Calculated properties

* SiSn (I-4): WC computed widest gap near the Fermi level 0.456 eV, computed gap between filled and empty levels 0.456 eV
* SnAuLa (P63mc), (11-20) face, 9.5 Å thick film: r²SCAN work function 3.45 eV
* Cr2MnO8, neutral antisite manganese on the chromium sublattice in a sheet, 33-atom supercell: HSE net spin moment of the cell 10 μB, largest spin moment on one atom 2.728 μB
* Sr2GeO4 (Ama2), yttrium substituting for strontium (15-fold site), 1 out of 8: HSE lattice constant a 8.294 Å, lattice constant b 9.146 Å, lattice constant c 5.839 Å, mean distance from the doped site to its nearest neighbour 2.210 Å, change in volume per atom 1.343 %